First-principles data

HSE06 gives MnNiP (001) (P4/nmm, tetragonal) (11.6 Å thick film) a work function φ of 3.6 eV. PBEsol gives a (100)-cut slab of FeIrB (slab thickness of about 8 Å, surface indexed in the ordered cell) a work function φ of 5.0 eV.